Simulation summary

Crystal	Symmetry	Case	Functional	Remark	Threshold defect concentration (lowering the lattice thermal conductivity at 300 K by 10%) [cm⁻³]	Threshold defect concentration (lowering the lattice thermal conductivity at 300 K by 50%) [cm⁻³]
zinc-blende gallium antimonide	-	vacancy on Ga's site, charge -3, no free-carrier scattering	PBEsol (partly with r2SCAN force constants) + T-matrix and Boltzmann transport	the same calculation in r2SCAN missed its lab check on dopants that give free carriers; the defect's scattering is probably a little low; from a small supercell, whose images affect the defect strongly; the host's gap nearly or wholly closes in this functional; a lower structure may have been missed; this charge state may not be the stable one	2.9e+18	4.3e+19
cubic zinc telluride (ZnTe)	F-43m	C atom occupying a Zn lattice site (C<sub>Zn</sub>), neutral	HSE06 (partly with r2SCAN force constants) + T-matrix and Boltzmann transport	the same calculation in r2SCAN missed its lab check; from a small supercell, whose images affect the defect strongly	8.2e+18	1.1e+20